Calculations on an In atom (neighbours O at 2.10, 2.15, 2.17, 2.25, 2.27 and 2.54 Å; nearest metal Ga at 3.00 Å; 3.88 Å from the defect) at an O vacancy holding one H (charge 0; as H on metal; the missing O was bonded to 1 In, 1 Ga and 1 Zn; nearest metals Ga at 1.8 Å, Zn at 2.1 Å, In at 2.5 Å, Zn at 2.7 Å and Zn at 3.2 Å) in amorphous InGaZnO4 with HSE06 on r2SCAN geometries (remark: a learned potential made the glass; it may ionize in a larger cell; this form is never the stable one in HSE06) yield a spin-up minus spin-down s-electron count in the atomic PAW sphere of 0.006 electrons, a p spin population ρ_p inside the atom's PAW sphere of 0.003 electrons and a net spin of d character in the atom's projector augmented-wave sphere of 0.001 electrons.

Calculations on a free-standing (101) film of 5 cation layers cut from non-polar orthorhombic (Pbcn) Hf0.5Zr0.5O2 (indexed on a 4.9 × 5.7 × 5.2 Å cell, Hf and Zr in alternate planes, bare) with one-shot HSE06 on r2SCAN+rVV10 orbitals and geometries (remark: not checked against measurements) yield an energy of the parent bulk crystal relative to the bulk monoclinic (P21/c) phase of 82.2 meV per cation.

Calculations on a Ge atom (bonded to 3 Si at 2.34 to 2.35 Å and 1 Ge at 2.39 Å; 2.0 Å into the Si0.5Ge0.5 from the Si0.5Ge0.5/SiO2 interface at the channel's upper face) in a stack of HfO2/SiO2 on s-Si0.5Ge0.5(001) (pseudomorphic to Si) with PBEsol ΔSCF on HSE06 geometries (remark: atoms' shifts narrowly missed their lab check; one small model of the interface; the alloy is an ordered stand-in) yield a ΔBE(Ge 2p) vs. the Si0.5Ge0.5 interior mean of -0.22 eV, an initial-state Ge 2p binding-energy shift with respect to the average line position in the Si0.5Ge0.5 interior of -0.30 eV and a final-state part of the Ge 2p CLS (vs. Si0.5Ge0.5 interior mean) of 0.08 eV.

Calculations on gaseous MoCpMe(CO)3 (name: tricarbonyl(cyclopentadienyl)(methyl)molybdenum) with ωB97M-V//ωB97X-D3(BJ) yield a Mo 4d weight in the hole orbital created by vertical ionization of 62 %, an O 2p weight in the hole orbital created by vertical ionization of 17 %, a C 2p weight in the hole orbital created by vertical ionization of 16 % and a r_rms of the orbital vacated on vertical ionisation of 1.8 Å.

With B2GP-PLYP-D3(BJ)//ωB97X-D3(BJ), we obtain for the gas-phase dissociation CH2NHMe → MeN=CH2 + H (parent molecule: methylaminomethyl radical) (remark: not checked against measurements) a ΔE_diss(0 K) of 1.46 eV.

Calculations on H elimination from adsorbed cyclo[C(CHCH2)CCCHCH] to adsorbed cyclo[C(CHCH)CCCHCH] plus adsorbed H on the Si-terminated NiSi2(111) surface with r2SCAN+rVV10//rev-vdW-DF2 (remark: not checked against measurements) yield a ΔE_r (each adsorbed species calculated separately) of 0.19 eV.

Calculations on Ti3O (P312) (r2SCAN structure) with PBEsol + Boltzmann transport with a constant mean free path (remark: not checked against measurements) yield an orbital MR (B ⊥ I, Bλ = 100 T nm, three-axis average) of 2.0 %, an orbital MR (B ⊥ I, Bλ = 1000 T nm, three-axis average) of 44 %, an orbital magnetoresistance with field parallel to current (average of three axes, B times mean free path = 100 T nm) of 0.90 % and an orbital magnetoresistance with field parallel to current (average of three axes, B times mean free path = 1000 T nm) of 14 %.

With r2SCAN ΔSCF on r2SCAN+rVV10 geometries, we obtain for an O atom (in ClMoO2; bonded to Mo) of reacted MoO2Cl2 (split into ClMoO2 (on Hf and O) and Cl (on Hf)) on clean m-HfO2(001) (coverage 0.95 per nm²) (remark: its lab check passed, but had no case like this; the surface is metastable, as it has a lower form; other products may be lower) an O 1s core ionization energy (relative to the vacuum level of the surface with no adsorbate, calibrated using one experimental peak) of 536.38 eV, an O 1s chemical shift referenced to the substrate's own O 1s line of 0.33 eV, a ΔBE_initial(O 1s) vs. substrate peak of 0.63 eV and a screening component of the substrate-referenced oxygen 1s binding-energy shift of -0.30 eV.